DFT results

Formula  System  Functional  Shortest non-bonded adsorbate Cl to surface Cl distance [angstrom]  Largest change in tungsten-chlorine bond length on adsorption [angstrom]
WCl5 adsorbed on Cl-terminated Si(111), with one Cl on each top Si atom  not dissociated, surface concentration 0.87E14 cm-2  r2SCAN+rVV10  3.55  0.003